Computed values

Formula & Space group & System & Functional & Remark & Result \\
\hline
HoB$_{12}$ (holmium dodecaboride) & Fm$\bar{3}$m & (1 1 0) slab, top layer a half-occupied layer of HoB$_2$, then 5 B & r2SCAN & - & surface energy 2.7 J/m2 \\
2H-zinc monosulfide & - & - & r2SCAN with HSE06 band edges & - & p type limit above valence band -0.45 eV; n type limit below conduction band 0.20 eV \\
BaSr2F6 & I4/mmm & Sm on Sr's site & r2SCAN with HSE06 band edges & - & zero phonon line (hole capture at charge 0) 7.81 eV; relaxation energy (hole capture at charge 0) 1.48 eV; mean phonon energy (hole capture at charge 0) 36 meV; lower bound on the Huang Rhys factor (hole capture at charge 0) 41.4; classical barrier to nonradiative capture (hole capture at charge 0) 6.76 eV; emission peak if radiative (hole capture at charge 0) 6.33 eV \\
SnB4O7 & Pmn21 & F on O's site, site 2a at 0 0.77 0.34 & r2SCAN with HSE06 band edges & - & unpaired electrons (charge +1) 0.00; unpaired electrons (charge 0) 1; unpaired electrons (charge -1) 0.00 \\
Mg$_2$Zn$_3$SeS$_4$ & I$\bar{4}$m2 & (1 0 0) slab, top layer Mg$_2$Zn$_3$SeS$_4$, then Mg$_2$Zn$_3$SeS$_4$ & r2SCAN & - & surface energy 0.6 J/m2 \\
SrY2Si3O10 & P-1 & interstitial O, in the growth that favours it most & r2SCAN with HSE06 band edges & further charges may be stable & formation energy with Fermi level in mid gap 1.73 eV \\
Cd$_2$OSe & I$\bar{4}$2d & oxygen vacancy defect & HSE06 & further charges may be stable & transition level above valence band (+2/+1) 0.80 eV; transition level below conduction band (+2/+1) 0.03 eV; transition level above valence band (+1/0) 0.84 eV; transition level below conduction band (+1/0) 0.00 eV \\
Ba2YGaTe5 & Cmc21 & Si on Ga's site & r2SCAN+rVV10 with HSE06 band edges & further charges may be stable & unpaired electrons (charge +1) 0.00; unpaired electrons (charge 0) 1 \\
BiZr$_2$Se$_6$ & C2/m & - & r2SCAN+rVV10 & - & layer thickness between outermost nuclei 3.27 Å; layer strain when freed -0.8 %; layer spacing in the crystal 6.12 Å; shortest contact between layers 3.13 Å \\
ceria (ceric oxide) & Fm$\bar{3}$m & chromium interstitial defect & r2SCAN with HSE06 band edges & further charges may be stable & zero phonon line (electron capture at charge +4) 1.97 eV; relaxation energy (electron capture at charge +4) 0.64 eV; mean phonon energy (electron capture at charge +4) 44 meV; lower bound on the Huang Rhys factor (electron capture at charge +4) 14.7; classical barrier to nonradiative capture (electron capture at charge +4) 0.68 eV; emission peak if radiative (electron capture at charge +4) 1.32 eV \\
diamond cubic Si & Fd-3m & Ge on Si's site next to Ge on Si's site & HSE06 & - & binding energy (positive if they attract) (Fermi level at the valence band's top) 0.00 eV; binding energy (positive if they attract) (Fermi level at mid-gap) 0.00 eV; binding energy (positive if they attract) (Fermi level at the conduction band's bottom) 0.00 eV; binding energy (positive if they attract) (between neutral defects) 0.00 eV \\
SrMg3TiN4 & I41/a & La on Sr's site & r2SCAN with HSE06 band edges & further charges may be stable & unpaired electrons (charge +1) 0.00; unpaired electrons (charge 0) 1 \\
diopside-type CaMgGe$_2$O$_6$ & - & germanium vacancy defect & r2SCAN with HSE06 band edges & - & transition level above valence band (+2/+1) 0.86 eV; transition level below conduction band (+2/+1) 4.31 eV; transition level above valence band (+1/0) 1.32 eV; transition level below conduction band (+1/0) 3.85 eV; transition level above valence band (0/-1) 2.72 eV; transition level below conduction band (0/-1) 2.45 eV \\
LaMg$_{11}$Ag & C2/m & (1 1 0) slab, top layer Mg, then LaMg$_4$ & r2SCAN & - & work function 3.6 eV \\
Cs2GaH3P4O14 & P21/c & (001) surface, ending in O over H, from the bulk band edges & HSE06 & - & ionization potential 6.9 eV \\
chalcopyrite magnesium germanium diarsenide & - & (1 1 0) slab, top layer As, then MgGe, from the bulk band edges & HSE06 & - & electron affinity 3.9 eV \\
MgZrN$_2$ & R$\bar{3}$m & hydrogen interstitial defect, in the growth that favours it most & r2SCAN with HSE06 band edges & - & formation energy with Fermi level at valence band top (charge +1) -0.41 eV; formation energy with Fermi level at valence band top (charge 0) 1.63 eV \\
ScTiSbO$_6$ & P$\bar{3}$1c & chromium at the scandium position & r2SCAN with HSE06 band edges & - & zero phonon line (electron capture at charge +1) 2.95 eV; relaxation energy (electron capture at charge +1) 0.75 eV; mean phonon energy (electron capture at charge +1) 75 meV; lower bound on the Huang Rhys factor (electron capture at charge +1) 10.0; classical barrier to nonradiative capture (electron capture at charge +1) 1.62 eV; emission peak if radiative (electron capture at charge +1) 2.21 eV \\
Li3 Sb2 Sm1 & P-3m1 & tellurium replacing antimony, in the growth that favours it most & r2SCAN with HSE06 band edges & - & formation energy with Fermi level in mid gap 0.04 eV \\
HfOS (hafnium oxysulfide) & P2$_1$3 & antisite sulfur on the oxygen sublattice, in the growth that favours it most & r2SCAN with HSE06 band edges & further charges may be stable & formation energy with Fermi level in mid gap 1.59 eV \\
beta-gallium sesquiselenide & Cc & selenium vacancy defect, site 4a at 0.13 0.41 0.36 & r2SCAN with HSE06 band edges & - & unpaired electrons (charge +2) 0.00; unpaired electrons (charge 0) 0.00; unpaired electrons (charge -1) 1; unpaired electrons (charge -2) 0.00 \\
Cu$_2$CdGeTeS$_3$ & Cm & indium at the cadmium position & HSE06 & - & transition level above valence band (+1/0) 1.19 eV; transition level below conduction band (+1/0) 0.01 eV \\
o-silicon monophosphide & - & nitrogen at the phosphorus position, site 4a at 0 0.11 0.35, in the growth that favours it most & r2SCAN+rVV10 with HSE06 band edges & - & formation energy with Fermi level in mid gap 1.48 eV \\
Sr$_4$Cu$_3$Mn$_2$O$_4$S$_4$ & Ibam & (0 1 0) slab, top layer a half-occupied layer of Cu$_2$O$_2$, then Sr$_2$MnS$_2$, CuO$_2$, Sr$_2$MnS$_2$, Cu$_2$O$_2$ and Sr$_2$MnS$_2$ & r2SCAN & - & outer atoms move out from slab middle (Cu) -2.71 Å; outer atoms move out from slab middle (O) -0.34 Å \\
Sm$_2$Ti$_2$O$_5$S$_2$ & I4/mmm & nitrogen at the sulfur position, in the growth that favours it most & r2SCAN with HSE06 band edges & further charges may be stable & formation energy with Fermi level at valence band top (charge 0) 3.39 eV; formation energy with Fermi level at valence band top (charge -1) 3.64 eV \\
In$_2$SeS$_2$ & P$\bar{3}$m1 & sulfur vacancy defect & HSE06 & further charges may be stable; By its imaginary polar vibration the perfect crystal would distort at 0 K, and these numbers are for the undistorted form & transition level above valence band (+2/+1) 1.05 eV; transition level below conduction band (+2/+1) 0.00 eV; transition level above valence band (+1/0) 1.05 eV; transition level below conduction band (+1/0) 0.00 eV \\
Gd$_2$Ti$_{1.75}$Sn$_{0.25}$O$_7$ & Fd$\bar{3}$m & disordered solid solution & r2SCAN & - & mixing energy 2.0 meV/atom; interaction parameter 0.100 eV per shared site; net spin moment 0.00 μB/atom; density 6.73 g/cm³; volume above Vegard's law 0.0 % \\
Ag2BeGeSe4 & I-4 & Ho on Ag's site, site 2c at 0 0.5 0.25, in the growth that favours it most & r2SCAN with HSE06 band edges & further charges may be stable & formation energy with Fermi level in mid gap 2.11 eV \\
Fe$_{0.75}$Zn$_{0.25}$Ta$_2$O$_6$ & P4$_2$/mnm & disordered solid solution & r2SCAN+U & - & volume 12 Å³/atom \\
LaScPt$_2$Si$_2$ & P$\bar{3}$m1 & (0001) slab, top layer PtSi, then Sc & r2SCAN & - & work function 5.1 eV \\
BaTi$_2$O$_5$ (BT2) & C2/m & (0 1 0) slab, top layer BaTi$_2$O$_5$, then BaTi$_2$O$_5$, from the bulk band edges & HSE06 & - & electron affinity 2.7 eV \\
BiCuS$_2$ & Pnma & (1 0 2) slab, top layer S, then 2 Cu, from the bulk band edges & HSE06 & - & electron affinity 4.1 eV \\